First-principles data

PBEsol run on Zr2CoNiPd2Ge3 in Amm2 (remark: doubtful: the cell and its end members may not have kept one structure) finished: mixing enthalpy with respect to Amm2 Zr2CoPd3Ge3 and Amm2 Zr2CoNi3Ge3 = 11.89 meV atom⁻¹